We ran ωB97M-V//ωB97X-D3(BJ) on gaseous IrCp(CO)(thf) (name: carbonyl(cyclopentadienyl)(tetrahydrofuran)iridium) and found that its Ir-centred 5d character of the orbital holding the additional electron in the fragmented anion is 53 %, its C-centred 2p character of the orbital holding the additional electron in the fragmented anion is 37 %, its O-centred 2p character of the orbital holding the additional electron in the fragmented anion is 7 % and its excess-electron orbital RMS radius, dissociated anion is 1.9 Å.